Calculated properties

Compound; System; Theory; Remark; Result
SiO₂(101) (α-cristobalite, 4.9 single silanols/nm²); "band of the O-H stretch of weakly hydrogen-bonded OH bonded to Si (the lower in wavenumber of 2 such; 4 modes per cell) at the reacting site after the step O-SiMe3* + BCl3 → O-BCl2* + SiMe3Cl (earlier: SiMe3(NMe2) binds at O-H and loses NMe2 as HNMe2), 1.6 nm² cell"; DFT-PBEsol; "such values missed their lab check in r2SCAN+rVV10; the product may have lower forms"; intensity-weighted mean harmonic frequency 3584 cm^-1
(0001) surface of β-Si₃N₄ bearing 6.0 NH₂ and 6.0 NH per square nanometer; band of the scissor of NH2 bonded to Si (3 modes per cell) at the reacting site before the step N-H* + SiPh(OMe)3 → N-SiPh(OMe)2* + MeOH, 1.5 nm² cell; rev-vdW-DF2; such values missed their lab check in r2SCAN+rVV10; intensity-weighted mean harmonic frequency 1480 cm^-1
hydroxylated (001)-oriented monoclinic HfO₂ surface with 7.6 × 10¹⁴ bridging OH/cm²; "band of the bend of OH bonded to two Hf (mixed with the Hf-O stretch of OH bonded to two Hf; the 3rd highest in wavenumber of 3 such; one mode per cell) at the reacting site after the step O-H* + O-MoO2Cl* → (O)2MoO2* + HCl (earlier: MoO2Cl2 binds at O-H and loses Cl as HCl), 1.1 nm² cell"; rev-vdW-DF2; "such values missed their lab check in r2SCAN+rVV10; the product may have lower forms; less sure, as it couples to atoms that were held"; harmonic normal-mode frequency 488 cm^-1
amorphous InGaZnO₄ slab bearing 6.9 OH per square nanometer of surface; band of the torsion of OH bonded to Ga (one mode per cell) at the reacting site before the step O-H* + MoO2Cl2 → O-MoO2Cl* + HCl, 1.2 nm² cell; DFT-PBEsol; "such values missed their lab check in r2SCAN+rVV10; one small patch, and a learned potential made the glass"; harmonic normal-mode frequency 576 cm^-1